Calculated properties

Q: What does DFT-PBEsol give for Be5MgNiO8 (Immm, orthorhombic)?
A: The directional harmonic mean hole mass ⟨1/m_h*⟩⁻¹ is 1.151 m₀ and the maximum zone-centre phonon frequency ω_max of the modelled cell is 847.4 1/cm.

Q: What does DFT-HSE06 give for a (010) slab of CdF4Ni (~10 Å thick ({110} of the parent tetragonal lattice))?
A: The calculated E_g is 4.01 eV.

Task: estimate the DFT-PBEsol result for the AlCaCu (100) surface (Pnma, orthorhombic) (7.0 Å thick film).
Answer: E_vac − E_F 3.80 eV

Task: estimate the rVV10 result for a neutral Se vacancy in a sheet of PdPtSeTe3 (supercell of 24 atoms) (remark: doubtful).
Answer: E_vac − E_F 5.49 eV

Task: estimate the MACE-MPA-0 (machine-learned potential) result for Br4Cl4Li3Mn2Na (Pm, monoclinic).
Answer: compression modulus 20 GPa

Task: estimate the r²SCAN+D3(BJ)-ATM result for the MgSc2Se (11-20) surface (R-3m, rhombohedral) (3.6 Å thick film).
Answer: E_vac − E_F 3.49 eV

Task: estimate the DFT-r2SCAN result for a Pb-on-Al substitution in silver aluminium sulfide (P3m1, trigonal) (substituted fraction x = 1/9).
Answer: ΔE_sub 3.31 eV

Q: What does DFT-PBEsol give for the (100) surface of V2WCr3 (Cmmm) (4.1 Å film)?
A: The surface energy is 3.35 J m-2.

Task: estimate the HLE17 result for Ru substituting for Al in ScAlO3 perovskite (Pnma) (1 in 8).
Answer: total spin magnetic moment of the cell 1.001 μ_B and max. atomic spin moment m_s 0.851 μ_B

Task: estimate the HSE12s result for RuTi3 (Cmcm, orthorhombic).
Answer: average DOS within approximately ±0.2 eV of the Fermi level 0.715 states/eV per atom

Q: What does PET-MAD-S 1.6 (machine-learned potential) give for neutral antisite Pt on the Rh sublattice (next to 3 Ga, 1 Pt and 8 Rh) in GaPtRh6 (C2/m, monoclinic) (32 atoms per supercell, pure elements as reference)?
A: The formation enthalpy is -0.09 eV.

Q: What does DFT-r2SCAN give for Co5Mn6Ni (Immm, orthorhombic)?
A: The lattice parameter a is 4.037 angstrom, the lattice constant b is 5.710 angstrom, the unit-cell edge length c is 12.10 angstrom, the volumetric mass density is 8.129 g/cm^3, the nearest-neighbor distance averaged over all atoms is 2.464 angstrom and the minimum distance between any two atoms is 2.458 angstrom.